According to ωB97M-V/SMD//B3LYP-D4, Si-N bond scission by aqueous H₃PO₄ in SiF₃-NHSi(NH₂)₃ (a model cluster for Si3N4) (explicit solvation by 3 further H2O, 1 mol dm⁻³ etchant, associative mechanism as an alternative to the lowest route found) (remark: this method missed its lab check; ωB97M-V's Si-N barriers are far below those from measured etch rates) has a Gibbs energy barrier at 25 °C (largest rise from the reactants or any minimum reached first) of 38.8 kJ/mol.

At the r2SCAN-D4/SMD//B3LYP-D4 level, the aqueous cleavage of the Zn-O bond of Zn(OH)(H2O)2-OZn(OH)(H2O)2 (a cluster model of an oxide of In, Ga, Zn or Sn, such as IGZO or ITO) by HBr (3 further explicit waters, etchant at 1 mol/L, its parts already together, an alternative to the lowest path found, a path on which the metal first binds the new group) (remark: this method missed its lab check; rough, as a constrained structure stands in for a saddle; the metal has fewer neighbors than in many solids, so may react far more easily than its film; the metal may hold too few waters; ωB97M-V's barriers on metals are below measured ones; forms with a further bridge, which can be much lower, were left out) shows a Gibbs energy barrier at 25 °C (largest rise from the reactants or any minimum reached first) of 52.5 kJ/mol.

At the ωB97M-V/SMD//B3LYP-D4 level, HF-induced Ti–N bond rupture in the oxidized titanium nitride surface model TiF₃-NHTi(OH)₃ under aqueous conditions (with 3 extra explicit water molecules and 1 M etchant, route where the new group first attaches to the metal) (remark: this method missed its lab check; the metal has fewer neighbors than in many solids, so may react far more easily than its film; the metal may hold too few waters; ωB97M-V's barriers on metals are below measured ones; forms with a further bridge, which can be much lower, were left out) shows a Gibbs energy barrier at 25 °C (largest rise from the reactants or any minimum reached first) of 34.8 kJ/mol and a log10 of the Eyring rate per bond in s⁻¹ (25 °C, 1 mol/L of etchant) of 6.7.

According to LC-ωPBE-D3(BJ)/SMD//B3LYP-D4, the aqueous oxidation of the Si-H bond of Si-H at a corner of a ten-atom cage cut from silicon and capped with H, as on a (111) face (a cluster model of silicon) by H2O2 (3 further explicit waters, etchant at 1 mol/L, an alternative to the lowest path found, one-step oxidation) (remark: this method missed its lab check) has a Gibbs energy barrier at 25 °C (largest rise from the reactants or any minimum reached first) of 169.8 kJ/mol.